| compound | theory | nearest surface Rh distance from adsorbate C [Å] | maximum C-C bond length within the adsorbate [Å] |
|---|---|---|---|
| Cp adsorbed on Rh(111) | rev-vdW-DF2 | 2.12 | 1.48 |